Simulation summary

crystal & case & theory & remark & result \\
\hline
O-site vacancy in amorphous quaternary In–Ga–Zn–O, In:Ga:Zn = 2:3:1 & sample #5, 174 atoms & HISS & a learned potential made the glass; not checked against measurements & (+2/0) charge transition level below the conduction band minimum, between the most stable site of each charge state -0.09 eV \\
O_i defect in amorphous In-Ga oxide, cation ratio In:Ga = 1:1 & at a site where it rests at charge 0 as a peroxide ion, with O bonded to In at 2.19 Å, In at 2.24 Å, Ga at 2.33 Å, and O bonded to Ga at 1.87 Å, In at 2.36 Å & DFT-r2SCAN & a learned potential made the glass; not checked against measurements, and a related check on crystals missed; a single hole may be bound too weakly; one site in one model & E_CBM - E(0/-1) 0.66 eV; E_CBM - E(-1/-2) 0.63 eV; E(0/-1) - E_VBM 0.76 eV; E(-1/-2) - E_VBM 0.79 eV \\